formula, symmetry, theory, mean density of states in a window of roughly ±0.4 eV centred on EF [states/eV per atom]
L12 LaPb3, "Pm-3m, no. 221", DFT (LDA), 0.561